## (2,4-dimethylpentadienyl)(ethylcyclopentadienyl)ruthenium adsorbed on bare Cu2O(111), coverage 0.81 per nm², intact
r2SCAN+rVV10 results
remark: the surface is metastable, as it has a lower form
d<sub>min</sub>(Ru_ads-Cu_surf): 2.71 Å
d<sub>min</sub>(C_ads-Cu_surf): 2.09 Å
largest-magnitude change in Ru-C bond length on adsorption (signed): 0.140 Å
largest-magnitude change in C-H bond length on adsorption (signed): 0.011 Å